* H impurity at an interstitial site in the Σ75 asymmetric GB of fcc Cu, θ = 52.2°, (3 -4 0)/(2 -11 10), site ranked 137 of 151 from the most stable by a learned potential, 1.04 solute atoms per nm²: r²SCAN minimum H-Cu distance 1.65 angstrom, net Bader charge of the H solute atom -0.29 e, Voronoi polyhedron volume of the H impurity 7.0 Å3